At the r²SCAN+U+rVV10 level, CuAlF5 [C2/c] shows an E_f of -3.0 eV per atom.
At the r2SCAN level, Cl3NSc3 [#214] shows an E_f of -2.0 eV per atom.